Calculated properties

DFT-r2SCAN gives an In atom (bonded to 6 O; to 5 O without the defect; 2.65 Å from the defect) at an O vacancy holding two H (charge +2; as one H on metal and a hydroxyl; the missing O was bonded to 2 Ga and 1 Zn; nearest metals Ga at 1.8 Å, Ga at 1.9 Å, Zn at 2.5 Å, Zn at 3.9 Å and Ga at 3.9 Å) in amorphous-phase InGaZnO4 (remark: such values missed their lab check, which had only other elements; a learned potential made the glass) a ¹¹⁵In nuclear quadrupole coupling constant (C_Q) of 344 MHz and an EFG tensor asymmetry of 0.83.

one-shot HSE06 on r²SCAN+rVV10 orbitals and geometries predicts that a free-standing (111) film of 5 cation layers cut from non-polar orthorhombic (Pbcn) ZrO2 (indexed on a 5.0 × 5.6 × 5.2 Å cell, with 2 × (O replaced by 2 F) on each face per 48 Å² cell) (remark: not checked against measurements; the Pbcn crystal isn't quite a minimum; the k-mesh can miss a band edge) has an average ionization potential of the two surfaces of 9.72 eV, a mean electron affinity of the two faces of 3.48 eV and a calculated bandgap energy (counting any surface states) of 6.24 eV.

r²SCAN+rVV10//rev-vdW-DF2 gives SiF2(ads) → SiF(ads) + F(ads) on CoSi(100) with mixed Co/Si termination (remark: not checked against measurements; the slab's lower magnetic state isn't used) a Δ_rE for separately adsorbed species of 0.45 eV.

ωB97M-V//ωB97X-D3(BJ) predicts that gaseous MoHF2 (name: difluorohydridomolybdenum) (remark: the doublet is spin-contaminated, so the true gap may differ much) has an electronic energy difference E(doublet) − E(quartet) of 0.43 eV.